Simulation summary

compound; symmetry; case; method; result
Al2La2Pd; C2/m, no. 12; Ga_Al (4-fold site), 1 in 12; hybrid DFT (HSE06); density of states within about 0.4 eV of the Fermi energy 0.647 states/eV per atom
Nb2S7SeW2; P1, no. 1; Te_S (site 6 of 7), 1 in 28; HSEsol; density of states within about 0.4 eV of the Fermi energy 0.339 states/eV per atom
In2PdRh; P4/mmm, no. 123; Sn_In, 1 in 16; DFT (PBEsol); density of states within about 0.4 eV of the Fermi energy 0.470 states/eV per atom
B3Ru2; P6_3/mmc, no. 194; -; MS2; density of states within about 0.4 eV of the Fermi energy 0.204 states/eV per atom
Al5Co2; P6_3/mmc, no. 194; Sn_Al (next to 10 Al and 3 Co), 1 in 20; OFR2; density of states within about 0.4 eV of the Fermi energy 0.286 states/eV per atom
C5Hf4Ta; R-3m, no. 166; Ta_Hf^{×} (site 1 of 2), 30-atom cell; OFR2; density of states within about 0.4 eV of the Fermi energy 0.213 states/eV per atom
Fe3PdTi4; P4/mmm, no. 123; V_Fe^{×} (site 3 of 3), 32-atom cell; TM; "density of states within about 0.4 eV of the Fermi energy 0.789 states/eV per atom; spin polarisation in the vicinity of the Fermi level 18.13 %; total magnetic moment per cell 2.573 μ_B; maximum local spin moment 1.146 μ_B"
B2 RuTi; -; -; mBEEF; density of states within about 0.4 eV of the Fermi energy 0.248 states/eV per atom
cadmium(II) oxide; Fm-3m, no. 225; Er_Cd, 1 in 16; MS0; "density of states within about 0.4 eV of the Fermi energy 0.136 states/eV per atom; spin polarisation in the vicinity of the Fermi level -73.73 %; total magnetic moment per cell 2.959 μ_B; maximum local spin moment 2.878 μ_B"
GaIr2; P2/m, no. 10; H_i^{×}, 24-atom cell; hybrid DFT (HSE06); density of states within about 0.4 eV of the Fermi energy 0.331 states/eV per atom
HfPt4Se10; P-3m1, no. 164; V_Se^{×} (site 1 of 5), 45-atom cell; r2SCAN+D3(BJ); density of states within about 0.4 eV of the Fermi energy 0.197 states/eV per atom
Co3Mn3Ni4; P4mm, no. 99; Au_Ni (site 4 of 4), 25% Au; DFT (PBEsol); "density of states within about 0.4 eV of the Fermi energy 1.074 states/eV per atom; spin polarisation in the vicinity of the Fermi level -40.40 %; total magnetic moment per cell 17.71 μ_B; maximum local spin moment 3.391 μ_B"
GdGePd2Si; Cmcm, no. 63; -; HISS; "density of states within about 0.4 eV of the Fermi energy 0.342 states/eV per atom; spin polarisation in the vicinity of the Fermi level -5.25 %; maximum local spin moment 7.117 μ_B; ΔE_mix vs. I4/mmm GdPd2Si2 and I4/mmm GdPd2Ge2 -4.983 meV atom⁻¹"
In2Mg6Pt; P31m, no. 157; -; DFT (r2SCAN); density of states within about 0.4 eV of the Fermi energy 0.339 states/eV per atom
PdSe6Ta2; C2/m, no. 12; -; rev-vdW-DF2; density of states within about 0.4 eV of the Fermi energy 0.184 states/eV per atom
As4HfPd4Zr2; P1, no. 1; V_Zr^{×} (5-fold site), 33-atom cell; DFT (r2SCAN); density of states within about 0.4 eV of the Fermi energy 0.382 states/eV per atom